First-principles data

| crystal | symmetry | theory | remark | energy of mixing from NaLiNb2O6 and NaLiTa2O6 in the R3 structure [meV/atom] |
|---|---|---|---|---|
| NaLiTaNbO$_6$ | R3, no. 146 | PBEsol | doubtful: it includes the strain energy of another functional's geometry | 1.884 |